Computed values

1. aqueous Ti-O scission with OH⁻ as the etching species (Ti(OH)2F-OTi(OH)3 cluster for TiO2), explicit solvation by 3 extra waters, 1 molar etchant, hydrolytic mechanism: r2SCAN-D4/SMD//B3LYP-D4 (remark: this method missed its lab check; includes the metal's uptake of water; the metal may hold too few waters; forms with a further bridge, which can be much lower, were left out) Gibbs free energy of the reactant complex relative to the separated reactants at 25 °C -50.5 kJ mol⁻¹, ΔG‡ (Ti–O cleavage, 25 °C, vs. separated reactants) -19.8 kJ mol⁻¹
2. HF2⁻ attack, with NH4⁺, on the Si-Si bond of SiF-Si in water, at a corner site of a ten-atom Si cluster capped with H that models a Si(111) surface, associative route in 1 M pre-associated etchant with 3 extra explicit solvent waters: PBE0-D3(BJ)/SMD//B3LYP-D4 (remark: this method missed its lab check) Gibbs free energy of the reactant complex relative to the separated reactants at 25 °C 25.3 kJ mol⁻¹, ΔG‡(TS1) vs. separated reactants (Si–F formation + H transfer, 25 °C) 58.7 kJ mol⁻¹, G(first intermediate, adduct) − G(separated reactants) at 25 °C 41.4 kJ mol⁻¹, free energy of intermediate 2, with the bond cleaved and a new group on the centre, relative to the isolated reactants at 25 °C 81.5 kJ mol⁻¹, TS3 Gibbs energy vs. free reactants (2 H transfers, 25 °C) 86.9 kJ mol⁻¹, G_rel of the product complex (25 °C, reference: infinitely separated reactants) -48.0 kJ mol⁻¹
3. the aqueous cleavage of the Si-O bond of Si(OH)2F-OSiH3 (a cluster model of SiO2) by H3PO4, 4 further explicit waters, etchant at 1 mol/L, associative path: ωB97M-V/C-PCM//B3LYP-D4 (remark: this method missed its lab check) Gibbs free energy of the reactant complex relative to the separated reactants at 25 °C 16.3 kJ mol⁻¹, free energy of the Si–O bond-forming transition state TS1 relative to the isolated reactants at 25 °C 35.5 kJ mol⁻¹, G(adduct intermediate) − G(separated reactants) at 25 °C 24.6 kJ mol⁻¹, relative Gibbs energy of TS2 (Si-O cleavage and H transfer, 25 °C, separated reactants = 0) 72.4 kJ mol⁻¹, G_rel of the product complex (25 °C, reference: infinitely separated reactants) 47.2 kJ mol⁻¹
4. aqueous-phase scission of the aluminum–oxygen bond in Al(OH)2(H2O)-OAl(OH)2(H2O) (a molecular model for Al2O3) by H2O2 (whose oxygen–oxygen bond stays intact), 1 M etchant, 3 more waters treated explicitly, bond from the metal to the incoming group forms first: LC-ωPBE-D3(BJ)/SMD//B3LYP-D4 (remark: this method missed its lab check; includes the metal's uptake of water; the metal may hold too few waters; forms with a further bridge, which can be much lower, were left out) Gibbs free energy of the reactant complex relative to the separated reactants at 25 °C -11.9 kJ mol⁻¹, free energy of intermediate 2, with the bond unbroken and a new non-aqua ligand on the metal centre, relative to the isolated reactants at 25 °C -5.3 kJ mol⁻¹, TS3 free energy vs. free reactants (H transfer with Al-O bond rupture, 25 °C) 38.7 kJ mol⁻¹